Calculated properties

gaseous AlH(OH)2⁺, doublet, cation of: hydridodihydroxoaluminium by ωB97X-D3(BJ) (remark: a structure keeps a stray imaginary mode) -> distance from the aluminum centre to a ligand hydrogen atom 1.726 angstrom, shortest centre–ligand Al–O bond distance 1.598 angstrom, longest center-to-ligand Al–O distance 1.684 angstrom, smallest H–Al–O bond angle 72 deg, largest H–Al–O bond angle 136 deg, O–Al–O angle 152 deg
clean (100) surface of TiN, surface N atom (bonded to 5 Ti; level with the surface's top heavy atom; one of 13 alike) by r2SCAN on r2SCAN+rVV10 geometries -> net Bader charge of the nitrogen atom in the ground state -1.75 e, QTAIM charge of N in the presence of the core hole, including the hole's charge -1.48 e
a Si dangling bond (backed by two Si and one O) near the interface of HfO2/SiO2 on Si(001), 0.5 Å into the Si from interface 4, the lower (001) face of Si against SiO2, total charge 0, reaction: Si-H + H2S → Si-SH + H2 by r2SCAN+rVV10 (remark: one path at one site in one model; not checked against measurements) -> relative energy of the initial configuration (zero: neutral passivated defect alone + gaseous H2S) -0.87 eV, energy of the activated complex (ref. charge-neutral passivated site alone and free H2S) 0.67 eV
isolated H atom on a single WSe2 layer by HSE06//r2SCAN+rVV10 (remark: the same calculation in r2SCAN+rVV10 missed its lab check on barriers) -> ΔE_hop, easy direction 1.385 eV
BH/Co(0001) adsorption system by r2SCAN+rVV10//rev-vdW-DF2 (remark: the same calculation in rev-vdW-DF2 missed its lab check) -> E_f (vs. BH3(g), H2(g)) -1.02 eV
isolated neutral C–Cl diatomic system, lowest state found, φ defined by V(r) = (Z_1Z_2e²/4πε_0r)φ(r) by scalar-relativistic r2SCAN (remark: not checked against measurements) -> screening function φ(0.1 Å) 0.527, screening function φ(0.125 Å) 0.463, screening function φ(0.15 Å) 0.412, screening function φ(0.2 Å) 0.333, screening function φ(0.25 Å) 0.270, screening function φ(0.3 Å) 0.217
amorphous InGaZnO4 (a-InGaZnO4), H atom (neighbours Zn at 1.67 Å (which has 4 O), In at 1.91 Å (5 O); nearest O at 2.31 and 2.31 Å) with the most spin in its sphere at interstitial H (charge 0; as H on metal; nearest metals Zn at 1.7 Å, In at 1.9 Å, Ga at 2.8 Å, Zn at 2.8 Å and In at 2.9 Å) by r2SCAN (remark: a learned potential made the glass; the structure isn't a minimum in HSE06; this form is never the stable one in HSE06) -> s-orbital spin population in the atom's PAW sphere 0.152 electrons
bare TiN(100) versus amorphous SiO2 with 4.1 OH per nm², initial uptake of bis(tert-butylimido)bis(dimethylamido)molybdenum after the inhibitor aniline (100 Pa; a full layer wherever it stays), precursor gas at 10 Pa by transition-state theory on optB88-vdW//r2SCAN+rVV10 (no better than guessing on published processes) (remark: r2SCAN+rVV10 missed its lab check on sticking probabilities; first steps on ideal surfaces, not a film's selectivity; one patch of a glass that a learned potential made; the slab has a lower form; this approach missed its lab check on selectivity; uptake on SiO2 may be too high; uptake on TiN(100) may be too low) -> decimal log of the ratio of uptake rates on TiN(100) and on SiO2 at 150 °C -66.1, decimal log of the ratio of uptake rates on TiN(100) and on SiO2 at 250 °C -55.6, decimal log of the ratio of uptake rates on TiN(100) and on SiO2 at 350 °C -48.4
GaN (gallium nitride), Y_Ga center, uncharged defects at 1E20/cm3, mean over crystal directions by PBEsol (partly with r2SCAN force constants) + T-matrix and Boltzmann transport (remark: the same calculation in r2SCAN missed its lab check; from a small supercell, whose images affect the defect strongly) -> lattice thermal conductivity κL at room temperature for a boundary mean free path of 20 nm 17.1 W/m·K, lattice thermal conductivity κL at room temperature for a boundary mean free path of 100 nm 39.4 W/m·K, lattice thermal conductivity κL at room temperature for a boundary mean free path of 1000 nm 73.1 W/m·K
ionizing electron–SeCl(NCO) collision in the gas phase that yields the SeCl cation, a neutral NCO fragment and 2 free electrons by r2SCAN-D4//ωB97X-D3(BJ) (remark: not checked against measurements) -> minimum energy thermochemically required for the reaction at 0 K 11.64 eV
aqueous cleavage of the Si-N bond of SiCl(OH)2-NHSiH3 (a cluster model of nitride with leftover Cl) by water, 3 additional explicit water molecules, pure water, associative mechanism by ωB97M-V/C-PCM//B3LYP-D4 (remark: this method missed its lab check; the change with temperature is unreliable; ωB97M-V's Si-N barriers are far below those from measured etch rates) -> log10 of the per-bond transition state theory rate in s⁻¹ at 80 °C in pure H2O 2.4, log10 of the per-bond transition state theory rate in s⁻¹ at 160 °C in pure H2O 2.5
gas-phase reaction Al(CH3CH(CH2)CH3)2(N(CH3)2) → Al(CH3CH(CH2)CH3)2 + N(CH3)2 by CCSD(T)//PBE0-D3(BJ) (remark: not checked against measurements) -> reaction enthalpy at 298 K 402.3 kJ mol⁻¹